Computed values

HSE06 hybrid DFT predicts that C on Al's site in alpha-Al2O3 in R-3c (charge 0, spin 1/2, about C3 symmetry, nucleus: Al with 6 O at 1.83 to 2.12 Å, 3.17 Å from the atom with the most spin, mean of 3 alike) (remark: the isotropic part lacks core polarization) has a principal ²⁷Al hyperfine coupling of smallest magnitude of 12.2 MHz, an intermediate-magnitude principal value of the ²⁷Al hyperfine tensor of 12.3 MHz and a largest-magnitude principal value of the ²⁷Al hyperfine tensor of 16.6 MHz. HSE06 hybrid DFT gives the vacancy-hydrogen pair (V_Al–H_i) in aluminum nitride (charge 0, spin 1, about Cs symmetry, nucleus: Al with 4 N at 1.87 to 1.89 Å, 1.89 Å from the atom with the most spin, mean of 2 alike) (remark: the isotropic part lacks core polarization) a principal ²⁷Al hyperfine coupling of smallest magnitude of -10.1 MHz, an intermediate-magnitude principal value of the ²⁷Al hyperfine tensor of -12.4 MHz and a largest-magnitude principal value of the ²⁷Al hyperfine tensor of -12.8 MHz.